## Si, Fe(Si) center, charge +1, spin 3/2, about Cs symmetry, nucleus: Si with 4 Si at 2.35 to 2.38 Å, 3.92 Å from the atom with the most spin
r²SCAN on HSE06 geometries results
remark: not fully relaxed; another electronic state than HSE06's; may be spin-contaminated; sensitive to the k-mesh; the isotropic part lacks core polarization
isotropic ²⁹Si hyperfine coupling a: -6.26 MHz
axial ²⁹Si hyperfine coupling b (A∥ = a + 2b): -1.23 MHz

## beta-Si₃N₄, (Al(Si) + Oᵢ) complex, charge 0, spin 1/2, about C1 symmetry, nucleus: Si with 4 N at 1.71 to 1.81 Å, 2.67 Å from the atom with the most spin
r²SCAN on HSE06 geometries results
remark: the isotropic part lacks core polarization
isotropic ²⁹Si hyperfine coupling a: -23.8 MHz
axial ²⁹Si hyperfine coupling b (A∥ = a + 2b): -2.63 MHz

## 4H-SiC, Mn(Si) center, 4H polytype, charge -2, spin 5/2, on the hexagonal site of Si, about C3v symmetry, nucleus: Si with 4 C at 1.82 to 1.90 Å, 3.08 Å from the atom with the most spin, mean of 9 alike
DD-PBE0 on HSE06 geometries results
remark: the isotropic part lacks core polarization
isotropic ²⁹Si hyperfine coupling a: -5.93 MHz
axial ²⁹Si hyperfine coupling b (A∥ = a + 2b): -0.45 MHz